{"formula": "Ge4STe2Se", "sg": "Pm", "xc": "rVV10", "remark": "doubtful: the cell and its end members may not have kept one structure", "energy of mixing from Ge4SSe3 and Ge4STe3 in the Pm structure [meV/atom]": 25.39}
{"formula": "monoclinic ordered GeS₀.₂₅Te₀.₂₅Se₀.₅", "sg": "Pm", "xc": "PET-OMat-S (machine-learned potential)", "remark": "doubtful: it includes the strain energy of another functional's geometry", "energy of mixing from Ge4SSe3 and Ge4STe3 in the Pm structure [meV/atom]": 12.37}